At the optB88-vdW//r2SCAN+rVV10 level, the reaction O-H* + HfCp(NMe2)3 → O-Hf(C5H5)(NMe2)2* + HNMe2 (HfCp(NMe2)3 = (cyclopentadienyl)tris(dimethylamido)hafnium) at a full inhibitor layer of 1-octanethiol (bound by OctSH + OH* → C8H17S* + H2O; 4.2 per nm²) on amorphous HfO2 with 6.7 OH per nm² (1.19 nm² cell) (remark: not checked against measurements; from a constrained structure, not a true saddle; one patch of a glass that a learned potential made) shows a transition-state energy (relative to the separated reactants) of 12.40 eV, an activation barrier (from the adsorbed state) of 13.38 eV and a shift of the transition-state energy by the inhibitor (inhibited less uninhibited surface, each at its best site) of 14.14 eV.
At the transition-state theory on rev-vdW-DF2//r2SCAN+rVV10 level, the reaction [C4H10Si]H* + Ru(EtCp)2 → [C4H10Si]Ru(EtCp)* + EtCpH (Ru(EtCp)2 = bis(ethylcyclopentadienyl)ruthenium) at a full inhibitor layer of butylsilane (bound by SiH3(nBu) → SiC4H11* + ½ H2; 6.1 per nm²), less one molecule per cell, on clean Cu(111) (1.48 nm² periodic slab, gas held at 10 Pa) (remark: not checked against measurements; from a constrained structure, not a true saddle; its electronic state is in doubt; with estimated vibrations) shows a log10 of the rate constant of the reaction from the adsorbed state in s⁻¹ (250 °C) of -44.4.
At the r2SCAN+rVV10 level, the reaction Al(iBu)3 → Al(iBu)2* + iBu* (Al(iBu)3 = triisobutylaluminium) at a full inhibitor layer of aniline (bound by aniline → C6H6N* + ½ H2; 1.9 per nm²), less one molecule per cell, on bare Ru(0001) (1.57 nm² cell) (remark: not checked against measurements; from a constrained structure, not a true saddle) shows a transition-state energy (relative to the separated reactants) of -2.45 eV.
According to transition-state theory on HSE06-D3(BJ)//r2SCAN+rVV10, the reaction C3H9OSi* + H* → C3H10OSi at a full inhibitor layer of (dimethylamino)trimethylsilane (bound by SiMe3(NMe2) + H* → SiC3H9* + C2H7N; 2.8 per nm²) on wurtzite CoO(0001) with 5.7 bridging OH per nm² (a model of native cobalt oxide) (1.40 nm² surface unit cell) (remark: r2SCAN+rVV10 missed its lab check on layers' densities and losses) has a Arrhenius activation energy of desorption of the gaseous product (250 °C) of 1.27 eV and a log10 of the rate constant of desorption of the gaseous product in s⁻¹ (250 °C) of 5.5.
At the transition-state theory on rev-vdW-DF2//r2SCAN+rVV10 level, the reaction SiMe2(tBu)(NMe2) → C8H20NSi* + H* (by C-H scission; SiMe2(tBu)(NMe2) = (tert-butyl)(dimethylamino)dimethylsilane) on bare W(110) (1.13 nm² cell, gas at 10 Pa) (remark: this method missed its lab check on sticking probabilities) shows a Arrhenius activation energy of the reaction from the adsorbed state (250 °C) of 0.26 eV, a log10 of the rate constant of the reaction from the adsorbed state in s⁻¹ (250 °C) of 10.0, a log10 of the reverse rate constant in s⁻¹ (250 °C) of 0.1 and a log10 of the reaction probability per collision (250 °C) of -1.3.
At the transition-state theory on ωB97M-V//r2SCAN+rVV10 level, the reaction C3H9Si* + HNMe2 → C5H15NSi + H* (HNMe2 = dimethylamine) at a full inhibitor layer of (dimethylamino)trimethylsilane (bound by SiMe3(NMe2) + H* → SiC3H9* + C2H7N; 0.7 per nm²) on amorphous SiO2 with a methylated surface, used as a model of SiOCH, having 2.8 Si-CH3 and 1.4 OH per square nanometer (1.45 nm² periodic slab, gas held at 10 Pa) (remark: r2SCAN+rVV10 missed its lab check on layers' densities and losses; a higher saddle may lie on the way; one patch of a glass that a learned potential made; the slab may have a lower form) shows a Arrhenius activation energy of the reaction from the adsorbed state (250 °C) of 1.10 eV, a log10 of the rate constant of the reaction from the adsorbed state in s⁻¹ (250 °C) of -0.3, a log10 of the reverse rate constant in s⁻¹ (250 °C) of 7.3 and a log10 of the reaction probability per collision (250 °C) of -13.2.
At the optB88-vdW//r2SCAN+rVV10 level, the reaction [C4H4N]* + Mo(CO)6 → [C4H4N]Mo(CO)5* + CO at a full inhibitor layer of pyrrole (bound by pyrrole → C4H4N* + ½ H2; 3.9 per nm²) on clean TiN(100) surface (1.78 nm² surface unit cell) (remark: not checked against measurements; other bonds change too) shows a reaction energy (from the separated reactants to the adsorbed products) of 0.14 eV and a reaction energy (from the separated reactants to the separated products) of 0.17 eV.
At the optB88-vdW//r2SCAN+rVV10 level, H2 adsorbed on β-Si3N4(0001) with 6.0 OH and 6.0 NH per nm², carrying the product of O-H* + Ru(PhEt)(Et-chd) → O-Ru(PhEt)(Et-chd·H)* (1.50 nm² cell) (remark: not checked against measurements; the slab has a lower form) shows a molecular adsorption energy (negative if bound) of -0.13 eV.
At the transition-state theory on r2SCAN+rVV10 level, the reaction O-H* + SiPh(OMe)3 → O-SiPh(OMe)2* + MeOH (SiPh(OMe)3 = trimethoxy(phenyl)silane) on amorphous Al2O3 surface with an OH density of 7.2 nm⁻² (2.22 nm² periodic slab, gas held at 10 Pa) (remark: this method missed its lab check on sticking probabilities; a higher saddle may lie on the way; an unconfirmed saddle; from a constrained structure, not a true saddle; one patch of a glass that a learned potential made; the saddle may be that of another motion; the slab has a lower form) shows a log10 of the net rate per site in s⁻¹, ignoring competing reactions (150 °C) of -1.4, a log10 of the net rate per site in s⁻¹, ignoring competing reactions (250 °C) of -0.7, a log10 of the net rate per site in s⁻¹, ignoring competing reactions (350 °C) of -1.3 and a log10 of the net rate per site in s⁻¹, ignoring competing reactions (450 °C) of -1.8.